Computed values

According to r2SCAN+rVV10, the (001) face of Y2Te2S in No. 70 has a γ_surf of 0.52 J m⁻².
At the r2SCAN+rVV10 level, the (101) face of lanthanum chromium triantimonide in No. 57 shows a γ_surf of 0.94 J m⁻².